First-principles data

1. SnAlPt2Ca in No. 129: r2SCAN nearest neighbours (Pt–Al) 2.53 Å, nearest neighbours (Pt–Sn) 2.66 Å, nearest neighbours (Ca–Pt) 3.26 Å
2. PdNi4Ca2As3 in No. 115: r2SCAN nearest neighbours (Ni–As) 2.28 Å, nearest neighbours (Ni–Pd) 2.44 Å, nearest neighbours (Ca–Ni) 3.07 Å
3. La2YNi4Ga2 in C2/m: r2SCAN nearest neighbours (Ni–Ga) 2.40 Å, nearest neighbours (Y–Ni) 2.80 Å, nearest neighbours (La–Ni) 2.82 Å
4. Mn2ScSiC in No. 63: r2SCAN nearest neighbours (Mn–C) 1.80 Å, nearest neighbours (Mn–Si) 2.33 Å, nearest neighbours (Sc–C) 2.50 Å
5. Al3GaIn4Ba2 in No. 115: r2SCAN nearest neighbours (In–Al) 2.74 Å, nearest neighbours (In–Ga) 2.83 Å, nearest neighbours (Ba–In) 3.65 Å
6. CoMgLi2Cl6 in No. 146: r2SCAN+U nearest neighbours (Co–Cl) 2.43 Å, nearest neighbours (Li–Cl) 2.47 Å, nearest neighbours (Mg–Cl) 2.48 Å
7. Ba4Sb2O9 in No. 176: r2SCAN nearest neighbours (Sb–O) 1.93 Å, nearest neighbours (Ba–O) 2.60 Å
8. Pd12CoFe6 in No. 148: r2SCAN nearest neighbours (Fe–Pd) 2.63 Å, nearest neighbours (Co–Pd) 2.74 Å
9. Zn4Ag4Sr3 in No. 71: r2SCAN nearest neighbours (Zn–Zn) 2.57 Å, nearest neighbours (Ag–Zn) 2.62 Å, nearest neighbours (Sr–Zn) 3.39 Å
10. Ir3Rh4Co2 in No. 12: r2SCAN nearest neighbours (Co–Rh) 2.60 Å, nearest neighbours (Co–Ir) 2.62 Å, nearest neighbours (Rh–Ir) 2.64 Å
11. HgIn2Te3Se in P1: r2SCAN+rVV10 nearest neighbours (In–Se) 2.61 Å, nearest neighbours (Hg–Se) 2.72 Å, nearest neighbours (In–Te) 2.80 Å
12. Pu2Tl2Br7 in No. 65: r2SCAN+rVV10 nearest neighbours (Pu–Br) 2.97 Å, nearest neighbours (Tl–Br) 3.23 Å
13. Sc3Co2B2N3 in No. 139: r2SCAN nearest neighbours (B–N) 1.48 Å, nearest neighbours (Co–B) 2.01 Å, nearest neighbours (Sc–N) 2.13 Å
14. Cd2NaF5 in No. 63: r2SCAN nearest neighbours (Cd–F) 2.17 Å, nearest neighbours (Na–F) 2.20 Å
15. TiTeSe in No. 11: r2SCAN+rVV10 nearest neighbours (Ti–Se) 2.53 Å, nearest neighbours (Ti–Te) 2.77 Å
16. Sn6Au2Mn in No. 71: r2SCAN nearest neighbours (Au–Sn) 2.84 Å, nearest neighbours (Mn–Sn) 2.85 Å
17. InAu2AgSr in No. 119: r2SCAN nearest neighbours (Au–Au) 2.73 Å, nearest neighbours (Ag–Au) 2.83 Å, nearest neighbours (Au–In) 2.83 Å, nearest neighbours (Sr–Au) 3.33 Å
18. VMnO4 in No. 63: r2SCAN+U nearest neighbours (V–O) 1.68 Å, nearest neighbours (Mn–O) 1.87 Å
19. Zn11AuBa in No. 12: r2SCAN nearest neighbours (Au–Zn) 2.57 Å, nearest neighbours (Zn–Zn) 2.57 Å, nearest neighbours (Ba–Zn) 3.33 Å
20. ScHgRbTe3 in No. 63: r2SCAN+rVV10 nearest neighbours (Hg–Te) 2.76 Å, nearest neighbours (Sc–Te) 2.98 Å, nearest neighbours (Rb–Te) 3.68 Å
21. CoY2Ge in No. 38: r2SCAN nearest neighbours (Co–Ge) 2.57 Å, nearest neighbours (Y–Co) 2.94 Å, nearest neighbours (Y–Ge) 2.95 Å
22. C12H12CdI2N2 in C2/c: r2SCAN+rVV10 nearest neighbours (H–C) 1.08 Å, nearest neighbours (N–C) 1.33 Å, nearest neighbours (C–C) 1.38 Å, nearest neighbours (N–Cd) 2.35 Å, nearest neighbours (Cd–I) 2.88 Å
23. Eu2TeI2 in R-3m: r2SCAN+rVV10 nearest neighbours (Eu–I) 3.23 Å, nearest neighbours (Eu–Te) 3.27 Å
24. Zr4LaN6 in No. 63: r2SCAN nearest neighbours (Zr–N) 2.07 Å, nearest neighbours (La–N) 2.46 Å
25. Tl5FrF6 in No. 12: r2SCAN nearest neighbours (Tl–F) 2.52 Å, nearest neighbours (Fr–F) 2.96 Å
26. Bi2ZnTiO6 (bismuth zinc titanate) in No. 107: r2SCAN nearest neighbours (Ti–O) 1.77 Å, nearest neighbours (Zn–O) 1.88 Å, nearest neighbours (Bi–O) 2.30 Å
27. Y2Pt6B in P-3m1: r2SCAN nearest neighbours (Pt–B) 2.16 Å, nearest neighbours (Y–Pt) 2.89 Å
28. SnP4O12 in Pbcn: r2SCAN nearest neighbours (P–O) 1.45 Å, nearest neighbours (Sn–O) 2.00 Å
29. Sr3BaSi2 in No. 26: r2SCAN nearest neighbours (Sr–Si) 3.16 Å, nearest neighbours (Ba–Si) 3.36 Å
30. La2CuGa3 in P-6m2: r2SCAN nearest neighbours (Cu–Ga) 2.48 Å, nearest neighbours (Ga–Ga) 2.48 Å, nearest neighbours (La–Cu) 3.23 Å
31. NpKN2 in No. 12: r2SCAN nearest neighbours (Np–N) 1.97 Å, nearest neighbours (K–N) 2.91 Å
32. YRuPdGe2 in I-4m2: r2SCAN nearest neighbours (Pd–Ge) 2.46 Å, nearest neighbours (Ru–Ge) 2.46 Å, nearest neighbours (Y–Ge) 3.17 Å